{"formula": "CdSiN2", "sg": "I-42d", "case": "8 GPa", "xc": "DFT-PBEsol", "mean atomic volume [Å³/atom]": 11.3}
{"formula": "SiSbSe3", "sg": "R-3", "xc": "optB88-vdW", "mean atomic volume [Å³/atom]": 27.0}
{"formula": "HfAu3 intermetallic", "sg": "R-3m", "xc": "DFT-r2SCAN", "mean atomic volume [Å³/atom]": 18.5}
{"formula": "SrNiO3", "sg": "Pm-3m", "xc": "PET-OMat-S (machine-learned potential)", "mean atomic volume [Å³/atom]": 11.9}
{"formula": "Ba2SrTl3S3Cl3", "sg": "Cm", "xc": "optPBE-vdW", "mean atomic volume [Å³/atom]": 33.9}
{"formula": "Co2Ni2AsP", "sg": "Imma", "xc": "r2SCAN+rVV10", "mean atomic volume [Å³/atom]": 11.5}
{"formula": "Cu3TaS3Te", "sg": "R3m", "xc": "DFT-PBEsol", "mean atomic volume [Å³/atom]": 21.2}
{"formula": "Be3MgSeTe3", "sg": "R3m", "case": "uniaxial strain ∥ [0001]: -0.8%", "xc": "DFT-PBEsol", "mean atomic volume [Å³/atom]": 23.0}
{"formula": "TiNi5 intermetallic", "sg": "Cmmm", "xc": "DFT-PBEsol", "mean atomic volume [Å³/atom]": 11.0}
{"formula": "ordered AlP0.5Sb0.5", "sg": "P3m1", "case": "uniaxial strain ∥ [11-20]: +3%", "xc": "DFT-PBEsol", "mean atomic volume [Å³/atom]": 24.9}
{"formula": "Ba2CoZnN (barium cobalt zinc nitride)", "sg": "P4/mmm", "xc": "DFT-r2SCAN", "mean atomic volume [Å³/atom]": 23.7}
{"formula": "Ca2RhNiZn intermetallic", "sg": "Cm", "xc": "SOGGA11", "mean atomic volume [Å³/atom]": 21.5}